DFT results

Within LDA, the (1 0 0) surface plane of Cs₂TiBr₅I in No. 107 (11.5 Å thick film) is found to have a theoretical smallest direct gap of 1.195 eV.